Computed values

Formula  Space group  System  Method  Remark  Energy of formation [eV]
iridium bismuth oxide IrBiO4  P-1  neutral antisite iridium on the bismuth sublattice, 36-atom supercell, referenced to the pure elements  LDA  doubtful: it includes the strain energy of another functional's geometry  2.99
In2Ga4PAs5  Cm  neutral gallium monovacancy (site 3 of 4), 36-atom supercell, referenced to the pure elements  r2SCAN  -  3.96